Simulation summary

Compound	Symmetry	System	Method	Remark	Result
(101) surface of α-cristobalite SiO2 with 4.9 Q³ silanols/nm²	-	band of the C-C stretch of CH3 bonded to C (mixed with the N-C stretch of CH3 bonded to N; 2 modes per cell) at the reacting site after the step O-H* + Hf(NEtMe)4 → O-Hf(NEtMe)3* + HNEtMe, A_cell = 1.6 nm²	r2SCAN+rVV10	such values missed their lab check in r2SCAN+rVV10; the product may have lower forms	ν̃_harm of the band's lowest-wavenumber component 1008 1/cm; harmonic vibrational frequency of the band's highest mode 1039 1/cm
monoclinic HfO2	-	hafnium-site molybdenum (Mo_Hf), charge 0, spin 1, about C1 symmetry, nucleus: Mo with 7 O at 2.01 to 2.19 Å, part of the defect and with the most spin	DFT-HSE06	not checked against measurements; the sign means little, as η is near 1	⁹⁵Mo quadrupolar coupling constant CQ -4.12 MHz; nuclear quadrupole coupling asymmetry η 0.95
TiN(111), with a full layer of O in the places of the next N, and H on one O in three	-	N atom (in C6H20N3Sn, which has no bond to the surface; bonded to 2 C and Sn) of reacted Sn(NMe2)4 (split into C6H20N3Sn (with H2 from the slab, with no bond to the surface) and C2H7N (with H from the slab, with no bond to the surface)), coverage 1.08 per nm²	RPBE ΔSCF on r2SCAN+rVV10 geometries	its lab check passed, but had no case like this; an idealized termination; other products may be lower; the hole is probably overscreened in this small cell; a charge-transfer final state, so the main line may lie higher	binding energy Eb of the nitrogen 1s level with respect to the Fermi energy after calibration to one experimental line 398.65 eV; ΔEB(N 1s) relative to the substrate line 1.44 eV
InGaZnO4 (amorphous, low density, 4.75 g/cm³)	-	O atom (bonded to 1 In, 1 Ga and 2 Zn; 3.41 Å from the defect) at an O vacancy (charge 0; the missing O was bonded to 1 Ga and 2 Zn; nearest metals Ga at 1.5 Å, Zn at 1.7 Å, Zn at 2.8 Å, In at 3.1 Å and Ga at 3.6 Å)	LAK on r2SCAN geometries	such values missed their lab check; a learned potential made the glass	¹⁷O QCC (C_Q) 2.56 MHz
YAG (Y3Al5O12)	Ia-3d	yttrium-site phosphorus (P_Y)	DD-RSH-CAM	the host's gap may be too wide	E(0/2+) - E_VBM 4.23 eV; E_CBM - E(0/2+) 3.86 eV
the reaction H2* → 2 H* on Si-terminated tetragonal MoSi2(112) precovered with 16.9 F per nm²	-	1.24 nm² cell	optB88-vdW//rev-vdW-DF2	the same calculation in rev-vdW-DF2 missed its lab check on clean surfaces' barriers; the barrier may be too high, as the path starts above the reactants' lowest state; the surface itself rearranges; the layer rearranges into a higher form than its reference, and a lower one may exist; may include a further rebuilding of the surface; the saddle is mainly another motion than the bond's breaking; it binds differently on the clean surface	change in apparent activation energy relative to the clean surface, both measured from the gas phase 0.49 eV
decomposition of surface-bound BH3 to surface-bound BH2 and hydrogen adatom on Mo(110)	-	-	harmonic transition-state theory on optB88-vdW//rev-vdW-DF2	the same calculation in rev-vdW-DF2 missed its lab check on barriers	lg(k_fwd/s⁻¹) at 200 °C 9.8; lg(k_fwd/s⁻¹) at 300 °C 10.5; lg(k_fwd/s⁻¹) at 400 °C 11.0; log10(k_rev/s⁻¹) at 300 °C, per site at unit coverages 7.9; log10 of the reaction probability per gas-surface collision at 300 °C 0.0
amorphous In-Ga-Zn-O (In:Ga:Zn = 2:3:1)	-	Ga atom (bonded to 5 O; to 4 O without the defect; 3.89 Å from the defect) at an O vacancy holding one H (charge -1; as H on metal; the missing O was bonded to 2 In and 1 Ga; nearest metals Ga at 1.8 Å, In at 2.2 Å, In at 2.2 Å, Ga at 3.4 Å and In at 3.5 Å)	DFT-r2SCAN	not checked against measurements; a learned potential made the glass; it may ionize in a larger cell; metals trap two of the electrons, and in HSE06 such forms are almost never as stable as charge +1; includes a lasting rearrangement of the glass; without the cell's charged background, about 0.2 eV higher per unit of positive charge; with the core hole its sign may differ	Ga 1s XPS binding energy shift (initial-state approximation) referenced to the mean of all Ga sites in the defect-free film 0.48 eV; initial-state ΔBE(Ga 1s) vs. the same atom without the defect 0.48 eV
SiOₓ glass (x = 1.75, simulated as Si40O70)	-	reaction Si-Si + H2O → Si-OH + H-Si of one molecule with one Si-Si bond, at one 2.32 Å bond picked for a low transition state and as typical, with the attacked Si bonded to 3 O and 1 Si, and the leaving Si to 3 O and 1 Si at angles of 103°, 111° and 119° to the bond, before the molecule comes	r2SCAN+rVV10	the glass is a bond-switching model	Bader effective charge of the Si being attacked 2.58 e; q_Bader(leaving Si) 2.35 e
gas-phase reaction e + IrH2F → IrH2 + F⁺ + 2e	-	-	r2SCAN-D4//ωB97X-D3(BJ)	not checked against measurements	thermodynamic energy threshold E_thr at 0 K 21.70 eV
rutile TiO2 with 1 Ga for Ti and 1 interstitial H in 16 formula units	-	lowest arrangement found, stress-free, space group P1, the ideal rutile cell's axes a ≤ b	DFT (LDA)	the same calculation in r2SCAN+rVV10 missed its lab check; the rutile cell can't hold a distortion that may lower it; undoped rutile TiO2 comes out much too soft	soft-mode frequency ωs in the a direction 165 1/cm; frequency of the soft mode polarized along b 75 1/cm; soft-mode frequency (E ∥ c) 81 1/cm; soft-mode share of the a-axis lattice permittivity 0.18; soft-mode share of the b-axis lattice permittivity 0.15; fraction of the c-axis ionic permittivity due to the soft mode 0.18
clean silicon (100) surface with p(2×2) ordering of buckled dimers	-	reaction PH2(tBu) → PH(tBu)* + H* (PH2(tBu) = (tert-butyl)phosphine), A = 1.18 nm², P = 10 Pa	transition-state theory on optB88-vdW//r2SCAN+rVV10	r2SCAN+rVV10 missed its lab check on sticking probabilities; a lower path may exist	Arrhenius activation energy for reaction from the adsorbed state (250 °C) 0.43 eV; log10 of the rate constant from the adsorbed state in s⁻¹ at 250 °C 8.7; log10 kr (reverse reaction, kr in s⁻¹) at 250 °C 4.3; base-10 logarithm of the per-site forward rate in s⁻¹ at 250 °C, assuming no reverse reaction 4.4
free pair of neutral silicon and krypton atoms	-	lowest-energy spin-unrestricted solution found	scalar-relativistic r2SCAN	-	net number of unpaired electrons at 1.2 Å 2; net number of unpaired electrons at 1.3 Å 2; net number of unpaired electrons at 1.4 Å 2; net number of unpaired electrons at 1.5 Å 2; net number of unpaired electrons at 1.6 Å 2; net number of unpaired electrons at 1.8 Å 2
the reaction 3 Mo(C6H6)2(g) + SiH3CH3(g) → Mo3Si(s) + 37/6 C6H6(g) + 5/2 H2(g)	-	-	RPBE//rev-vdW-DF2	this method missed its lab check, putting depositions too far uphill	reaction energy without zero-point or thermal corrections -5.96 eV; Gibbs free energy change at 200 °C for gaseous reactants and products each at 1 bar -9.24 eV; Gibbs free energy change at 300 °C for gaseous reactants and products each at 1 bar -9.88 eV; Gibbs free energy change at 400 °C for gaseous reactants and products each at 1 bar -10.52 eV
HCN* → CN* + H* on the Si/Ti-terminated C54-TiSi2(131) surface (lattice parameters a < b < c)	-	-	RPBE//rev-vdW-DF2	the surface itself rearranges	activation energy (Ea) relative to the adsorbed reactant state 0.67 eV
a-Ga2O3	-	Ga atom (bonded to 5 O; to 4 O without the defect; 3.88 Å from the defect) at an O vacancy (charge +2; the missing O was bonded to 3 Ga; nearest metals Ga at 2.1 Å, Ga at 2.4 Å, Ga at 3.0 Å, Ga at 3.2 Å and Ga at 3.5 Å)	DFT-r2SCAN	not checked against measurements; a learned potential made the glass; the structure isn't a minimum in HSE06; includes a lasting rearrangement of the glass; without the cell's charged background, about 0.2 eV higher per unit of positive charge; with the core hole its sign may differ	Ga 1s XPS binding energy shift (initial-state approximation) referenced to the mean of all Ga sites in the defect-free film 0.41 eV; initial-state ΔBE(Ga 1s) vs. the same atom without the defect 0.17 eV